PBE predicts that tetragonal Os2ReS4Cl3 in I4/m has an atomic volume of 32 Å^3/atom.
r2SCAN predicts that hexagonal Hf2InN in P63/mmc has an atomic volume of 17 Å^3/atom.